Calculated properties

CoAuAl3 (P3m1), +2% uniaxial strain along [0001], other dimensions held / EAM (force field) / ΔE vs. the undeformed cell: 2.714 meV atom⁻¹ / σ (uniaxial, tension positive): 2.456 GPa
Ta2As3P (Cm) / PBE / volume: 17.8 Å³/atom
Fe2PdPt (P3m1, no. 156) / LDA / magnetization M: 1.54 Bohr magnetons per atom
1T-SnSSe / PBE+D3(BJ) / volume: 23.9 Å³/atom